Simulation summary

surface-bound SiCl3N(CH3)2 on silicon-terminated CoSi2(111)
functional: r2SCAN+rVV10//rev-vdW-DF2
remark: the same calculation in rev-vdW-DF2 missed its lab check
surface binding energy of the adsorbate, Eb (negative if bound): -0.66 eV
formation energy, gas references CH4, NH3, SiH4, HCl and H2: -1.67 eV

the gas-phase dissociative ionization e⁻ + ZrCl3Br → ZrCl2Br + Cl⁺ + 2 e⁻
functional: B2GP-PLYP-D3(BJ)//ωB97X-D3(BJ)
remark: not checked against measurements
thermochemical onset at 0 K: 17.82 eV

diamond cubic Si in Fd-3m, substitutional germanium adjacent to an interstitial iron atom (Ge_Si–Fe_i), charge +1, spin 3/2, about Cs symmetry, nucleus: Si with 3 Si at 2.35 Å and 1 Ge at 2.39 Å, 4.62 Å from the atom with the most spin
functional: r2SCAN on HSE06 geometries
remark: the isotropic part lacks core polarization
²⁹Si a_iso: -3.53 MHz
anisotropic ²⁹Si hyperfine constant b (A∥ = a + 2b): -0.47 MHz

amorphous InGaZnO4 of low density (4.75 g/cm³), O atom (of a hydroxyl; neighbours Ga at 1.96 Å (which has 3 O), Ga at 2.17 Å (5 O), In at 2.22 Å (5 O); H at 1.002 Å; 1.0 Å from the defect) at an O vacancy holding two H (charge +2; as one H on metal and a hydroxyl; the missing O was bonded to 1 Ga and 2 Zn; nearest metals Ga at 1.8 Å, Zn at 2.5 Å, Zn at 2.8 Å, In at 3.1 Å and Ga at 3.7 Å)
functional: DFT (r2SCAN)
remark: such values missed their lab check; a learned potential made the glass
C_Q(¹⁷O): -3.78 MHz
asymmetry parameter η of the electric field gradient tensor: 0.28

(benzene)(1,3-cyclohexadiene)ruthenium adsorbed on hydroxylated anatase TiO2(001), with 4.7 terminal OH per nm², intact molecule, surface coverage 0.78 nm^-2
functional: ωB97M-V//r2SCAN+rVV10
remark: not checked against measurements; the real surface's reconstruction is left out
adsorption energy, negative when adsorption is favourable: -0.92 eV

amorphous SiO2 with 4.1 OH per nm², carrying the product of Ru(chd)(CO)3 → Ru(chd)(CO)2* + CO, H2 adsorbed, A = 1.45 nm², P = 10 Pa
functional: transition-state theory on rev-vdW-DF2//r2SCAN+rVV10
remark: not checked against measurements; one patch of a glass that a learned potential made; the precursor's own reaction is doubtful; the slab has a lower form
log10 θeq of the intact molecule at 250 °C, neglecting reactions: -7.7

clean Ru(0001) surface, reacted GaCl3 (split into ClGa (on Ru) and 2 × Cl (on Ru)), surface coverage 0.99 nm⁻²
functional: r2SCAN on r2SCAN+rVV10 geometries
remark: other products may be lower
Φ (with adsorbate): 5.39 eV

La1 Ni2 Si2 in I4/mmm, r²SCAN geometry
functional: r2SCAN + Boltzmann transport with a constant mean free path
remark: this method missed its lab check; the bands' parts of the mean Hall coefficient nearly cancel, so unequal scattering could change even its sign
ordinary Hall coefficient R0 at 295 K in a weak field parallel to a (negative for electron-like carriers): 1.64 ×10⁻¹⁰ m³/C
RH (ordinary, B → 0, B ∥ c, T = 295 K, negative if electron-like): -1.38 ×10⁻¹⁰ m³/C
orientationally averaged weak-field ordinary Hall coefficient at 295 K: 0.631 ×10⁻¹⁰ m³/C

removal of one hydrogen atom from an isolated AlH(OH) molecule to leave Al(OH)
functional: B2GP-PLYP-D3(BJ)//ωB97X-D3(BJ)
remark: not checked against measurements
bond cleavage energy at 0 K: 1.45 eV

monoclinic HfO2 in P2_1/c, substitutional magnesium on the hafnium site adjacent to substitutional nitrogen on the oxygen site (Mg_Hf–N_O), ground-state structure at each charge state q
functional: hybrid DFT (HSE06)
remark: the supercell may bias an open shell's anisotropy; not checked against measurements
change in defect formation energy at -1.5% volumetric strain under hydrostatic deformation, charge state 0: 24 meV
change in defect formation energy at +1.5% volumetric strain under hydrostatic deformation, charge state 0: -5 meV
formation energy at -2% (001) biaxial strain relative to the unstrained crystal, q = 0: -19 meV
formation energy at +2% (001) biaxial strain relative to the unstrained crystal, q = 0: -60 meV
strain-induced shift in formation energy for charge state q = 0, uniaxial stress along [100], ε = -1%: 39 meV
strain-induced shift in formation energy for charge state q = 0, uniaxial stress along [100], ε = +1%: -37 meV

Ir1 Si1 in Pnma, free-standing [010] NW (diameter 0.47 nm), wire stoichiometry Ir2Si2, 4 atoms in the 1D unit cell, temperature 300 K, axial current flow
functional: RPBE on rescaled r2SCAN geometries
remark: not checked against measurements
ballistic-limit conductance (chemical potential shift Δμ = -0.2 eV): 1.03 G₀
ballistic-limit conductance (chemical potential shift Δμ = -0.1 eV): 1.02 G₀
ballistic-limit conductance (chemical potential shift Δμ = +0.1 eV): 1.97 G₀
ballistic-limit conductance (chemical potential shift Δμ = +0.2 eV): 2.01 G₀

second transition state in the aqueous cleavage of the Si-O bond of Si(OSi(OH)3)(OH)2-OSi(OH)3 (a cluster model of SiO2) by acid hydrolysis with H3O⁺, 3 further explicit waters, etchant at 1 mol/L, associative path; at this point: Si-O breaks and 2 H transfers
functional: ωB97M-V/SMD//B3LYP-D4
Wiberg bond order (WBO) of the silicon–oxygen bond to the leaving group: 0.27
IAO-derived charge of the silicon center: 1.92 e
leaving-oxygen IAO charge: -0.87 e

H-terminated Ge(100)-(2×1) (one H per dimer atom), etch step (*Ge)2(*GeH)GeH + CF2(g) → (*Ge)(*GeH)GeH-CF2-*Ge (CF2 inserting into the Ge-Ge back bond), 1.28 nm² surface cell
functional: transition-state theory on HSE06-D3(BJ)//r2SCAN+rVV10 with a ωB97M-V cluster correction
remark: r2SCAN+rVV10 missed its lab check on barriers
common logarithm of the rate in s⁻¹ per empty site for crossing the barrier from the gas at 1 Torr and 25 °C: -13.2
common logarithm of the rate in s⁻¹ per empty site for crossing the barrier from the gas at 1 Torr and 250 °C: -7.1
common logarithm of the rate in s⁻¹ per empty site for crossing the barrier from the gas at 1 Torr and 600 °C: -3.7
log₁₀ of the surface reaction rate constant k (s⁻¹) from the adsorbed state at 25 °C: -5.2
log₁₀ of the surface reaction rate constant k (s⁻¹) from the adsorbed state at 250 °C: 1.8

HCOOH(a) → COOH(a) + H(a) on the Ni(111) facet
functional: r2SCAN+rVV10//rev-vdW-DF2
remark: not checked against measurements
ΔEr (each adsorbed species calculated separately): -0.50 eV

gas-phase electron-impact dissociative ionization e + PHCl → PCl⁺ + H + 2e
functional: r2SCAN-D4//ωB97X-D3(BJ)
remark: not checked against measurements
thermochemical onset at 0 K: 12.30 eV

gas-phase dissociative ionization e⁻ + EtCpH → EtCp + H⁺ + 2 e⁻, parent molecule: 1-ethylcyclopentadiene
functional: r2SCAN-D4//ωB97X-D3(BJ)
thermochemical onset at 0 K: 16.81 eV

Si–Ge bond-breaking step for Si(OSiH3)2(GeH3)-GeH3 + OH⁻ in aqueous solution (cluster model of the SiGe underlying the native oxide), 1 M etchant, 3 more waters treated explicitly, associative channel
functional: ωB97M-V/SMD//B3LYP-D4
remark: this method missed its lab check; the change with temperature is unreliable; ωB97M-V's barriers for Ge and SiGe are far above those from measured etch rates
overall free-energy barrier ΔG‡ (80 °C, largest climb from the reactants or any earlier minimum): 47.7 kJ/mol
decadic logarithm of the Eyring–Polanyi rate per bond in s⁻¹ at 80 °C with etchant at 1 mol dm⁻³: 5.8

amorphous 2:2:1 indium-gallium-zinc oxide, O atom (bonded to 4 In; 4.00 Å from the defect) at interstitial H (charge -1; as a hydroxyl; nearest metals Zn at 2.4 Å, In at 2.7 Å, In at 2.8 Å, Ga at 2.9 Å and In at 3.1 Å)
functional: DFT (r2SCAN)
remark: such values missed their lab check; a learned potential made the glass; metals trap two of the electrons, and in HSE06 such forms are almost never as stable as charge +1
C_Q(¹⁷O): 2.22 MHz
asymmetry parameter η of the electric field gradient tensor: 0.61

S migration in bulk Cu
functional: DFT (PBEsol)
remark: the same calculation in r2SCAN missed its lab check
Em(S_Cu–V_Cu): 0.74 eV

MoF2(a) → MoF(a) + F(a) on the Mo(111) facet
functional: r2SCAN+rVV10//rev-vdW-DF2
remark: the same calculation in rev-vdW-DF2 missed its lab check
Ea from the adsorbed reactant: 0.38 eV

amorphous ternary oxide containing indium and gallium in a mole ratio of 1 to 1, O atom (neighbours Ga at 1.84 Å (which has 4 O), Ga at 1.86 Å (4 O), In at 2.17 Å (5 O)), defect-free, melt-quenched sample 3
functional: LAK ΔSCF on r2SCAN geometries
remark: not checked against measurements; a learned potential made the glass
O 1s core-level shift (CLS) from the mean O binding energy in the pristine film: 0.18 eV

Bi segregated to the coincidence interface between Cu(111) and Ru(0001), substituting on the most open Cu site, one solute atom per 0.72 nm², matched at 13:12 surface cells, rotated by 16.1°, Ru strained by -2.7% and -2.7%
functional: DFT (r2SCAN)
remark: not checked against measurements; an idealized interface, with no sites tried inside the Ru
segregation energy ΔE_seg from a bulk Cu substitutional site (negative if bound): -0.39 eV

glassy phosphosilicate network of composition Si32P4O74 with 0.125 P atoms per Si, one CO2 molecule, guest in the most stable position of one cell, its centre 2.7 Å from the nearest atom of the empty glass, nearest guest–host pair C–O at 2.86 Å
functional: PBE0-D3(BJ) on r2SCAN+rVV10 geometries
remark: not checked against measurements; the glass is a bond-switching model; bonds of the glass change
solution energy (relative to the free gas, negative if bound): -0.31 eV

P substituting for Al at the Σ3 (111)[1-10] symmetric tilt grain boundary in NiAl with the CsCl structure, substituted for the most compressed Al atom, one solute atom per 0.57 nm² of grain boundary
functional: DFT (r2SCAN)
remark: not checked against measurements
segregation energy E_seg (zero: solute substituting in bulk NiAl, negative: bound): -0.36 eV

gas-phase electron-impact dissociative ionization e + ClCN → CCl⁺ + N + 2e, parent molecule: cyanogen chloride
functional: CCSD(T)//ωB97X-D3(BJ)
thermochemical onset at 0 K: 16.57 eV

gas-phase reaction PtF6 → PtF5 + F
functional: ωB97M(2)//PBE0-D3(BJ)
remark: not checked against measurements; spin-orbit coupling is treated only roughly
enthalpy change for the reaction at 298 K: 201.2 kJ/mol

β-Si3N4, interstitial carbon atom (C_i), charge 0, spin 1, about Cs symmetry, nucleus: Si with 4 N at 1.72 to 1.74 Å, 3.3 Å from the atom with the most spin, mean of 2 alike
functional: DD-PBE0 on HSE06 geometries
Voronoi spin population of the atom: 0.001 electrons

BPSG oxide with atomic ratios B/Si = 3/14 and P/Si = 2/14 (simulation cell Si28B6P4O75), one HF molecule, in the ring of 9 Si, 2 B, 2 P and 13 O atoms forming one cell's bottleneck, centered 2.33 Å from the closest atom of the undeformed glass, with a closest contact of 1.65 Å between H and O
functional: transition-state theory on r2SCAN+rVV10
remark: not checked against measurements; the glass is a bond-switching model; for the intact gas, which may also react with the glass; uncertain by an order of magnitude or more; a real film may be far more permeable
log10 permeability coefficient (mol m⁻¹ s⁻¹ Pa⁻¹) for that cell at 200 °C, dilute gas: -13.2
log10 permeability coefficient (mol m⁻¹ s⁻¹ Pa⁻¹) for that cell at 400 °C, dilute gas: -13.7
log10 permeability coefficient (mol m⁻¹ s⁻¹ Pa⁻¹) for that cell at 900 °C, dilute gas: -14.0